- ScZr3 [P-6m2, #187], with the lattice vectors of YZr3: PBEsol 300 K lattice-scattering resistivity in the basal plane 75.95 μΩ-cm, c-axis electron-phonon resistivity at 300 K 123.4 μΩ-cm, λ_ep 0.486, electron mean free path (EMFP) at 300 K 2.815 nm